crystal  symmetry  case  method  remark  work function [eV]
NbRh  -  (101) film, about 11 Å thick, with V for the outermost Nb  HSE06  doubtful: the cells may differ in a second way, such as a distortion that only some of them made, so their differences needn't come from the stated change  4.15
V8Mo4Cr  C2/m  (100) surface, 8.5 Å film  r2SCAN  -  3.87
Au6CuIn2  P42/mnm  (001) surface, 8.0 Å film  HSE06  -  4.43
AgMg3Sr4(110) slab  P4/mmm, no. 123  14.3 Å thick layer  HISS  -  2.80